DFT results

| Compound | Symmetry | System | Functional | Remark | Result |
|---|---|---|---|---|---|
| zinc-blende InP | F-43m | Cd on In's site next to S on P's site, charge 0, atom: Cd with 3 P at 2.52 Å and 1 S at 2.70 Å, part of the defect | r2SCAN ΔSCF | such values missed their lab check, which had only other elements; one k-point can split like atoms by about 0.3 eV | Cd 3d XPS chemical shift vs. Cd on the In site (q = -1) 0.53 eV; initial-state Cd 3d binding-energy shift with respect to the Cd_In defect with charge -1 0.43 eV; core-hole screening contribution to the Cd 3d binding-energy shift with respect to substitutional Cd_In with charge -1 0.10 eV |
| hydroxylated m-HfO2(-111) surface (OH coverage: 2.3 nm⁻² terminal, 2.3 nm⁻² bridging) | - | band of the C-C stretch of CH3 bonded to C (2 modes per cell) at the reacting site after the step O-H* + AlEt3 → O-AlEt2* + C2H6, 1.3 nm² per periodic cell | DFT (PBEsol) | such values missed their lab check in r2SCAN+rVV10; the product may have lower forms | intensity-weighted band center in the harmonic approximation 1008 1/cm |
| a-In-Ga-O (cation ratio In:Ga = 3:1) | - | In atom (bonded to 6 O; 3.04 Å from the defect) at interstitial H (charge +1; as a hydroxyl; nearest metals Ga at 2.5 Å, In at 2.6 Å, In at 2.9 Å, In at 3.0 Å and In at 3.1 Å) | DFT (r2SCAN) | such values missed their lab check, which had only other elements; a learned potential made the glass | quadrupole coupling constant C_Q of ¹¹⁵In -306 MHz; EFG asymmetry parameter η 0.50 |
| orthorhombic RhSi | Pnma, no. 62 | point defect Br_i, competing low-energy geometry, Br_Si plus the kicked-out Si in an off-lattice position, Br coordination: 6 Rh + 3 Si, d(Br–nearest ideal Si site) = 0.09 Å | DFT (r2SCAN) | rough, from a coarse k-mesh | trace of the relaxation volume tensor 24.6 Å^3 |
| ZB InAs | - | point defect Bi_As, 1 × 10²⁰ neutral defects per cubic centimeter | PBEsol (partly with r2SCAN force constants) + T-matrix and Boltzmann transport | the same calculation in r2SCAN missed its lab check; the host's gap nearly or wholly closes in this functional | avg. phonon-defect scattering rate (ΔIFC only, f = 0.5 THz) 0.027 ns⁻¹; avg. phonon-defect scattering rate (ΔIFC only, f = 1 THz) 2.2 ns⁻¹; avg. phonon-defect scattering rate (ΔIFC only, f = 1.5 THz) 35 ns⁻¹; avg. phonon-defect scattering rate (ΔIFC only, f = 2 THz) 27 ns⁻¹ |
| a-In-Zn-O (cation ratio In:Zn = 1:2) | - | O atom (bonded to 2 In and 2 Zn; 3.39 Å from the defect) at an O vacancy (charge 0; the missing O was bonded to 2 In and 2 Zn; nearest metals Zn at 1.7 Å, In at 2.1 Å, In at 2.1 Å, Zn at 2.7 Å and Zn at 3.3 Å) | DFT (r2SCAN) | not checked against measurements; a learned potential made the glass; it may ionize in a larger cell; with the core hole its sign may differ | initial-state O 1s core-level shift (CLS) from the mean O binding energy in the defect-free film 0.15 eV; ΔE_B(O 1s, initial state) with respect to the same site in the defect-free cell 0.00 eV |
| β-Si3N4(0001) (NH2: 6.0 nm⁻², NH: 6.0 nm⁻²) | - | band of the antisymmetric N-H stretch of weakly hydrogen-bonded NH2 bonded to Si (3 modes per cell) at the reacting site before the step N-H* + RuCp2 → N-Ru(C5H5)* + CpH, 1.5 nm² per periodic cell | DFT (PBEsol) | not checked against measurements | IR intensity per cell from the dynamic dipole normal to the surface 23 km/mol |
| ordered Hf0.5Zr0.5O2 | Pc, no. 7 | Y_Hf-H_i associate, polar orthorhombic phase, Hf and Zr in alternate (001) planes, charge -1, spin 1/2, about C1 symmetry, nucleus: O with 2 Zr at 2.11 to 2.30 Å and 2 Hf at 2.13 to 2.20 Å, 2.3 Å from the atom with the most spin | hybrid DFT (HSE06) | this charge is never the stable one | ¹⁷O Fermi contact term -7.17 MHz; axial component of the ¹⁷O hyperfine tensor, (A∥ − A_iso)/2 -3.19 MHz; nuclear quadrupole coupling constant of ¹⁷O -1.14 MHz; EFG asymmetry parameter η 0.68; net spin within the atom's Voronoi cell 0.032 electrons; N_s↑ − N_s↓ in the atom's PAW sphere 0.001 electrons |